At the r²SCAN level, a Ga atom (bonded to 4 O; 3.96 Å from the defect) at interstitial H (charge -1; as H on metal; nearest metals In at 1.7 Å, Zn at 3.0 Å, Ga at 3.2 Å, Zn at 3.4 Å and Zn at 3.5 Å) in InGaZnO₄ (amorphous, quench rate = 270 K/ps) (remark: not checked against measurements; a learned potential made the glass; usually not the lowest form at this charge; without the cell's charged background, about 0.2 eV higher per unit of positive charge; with the core hole its sign may differ) shows an initial-state contribution to the Ga 1s binding energy shift from the average over Ga atoms in the defect-free film of -0.17 eV and an initial-state Ga 1s core-level shift (CLS) from the same atom's binding energy in the pristine structure of -0.20 eV.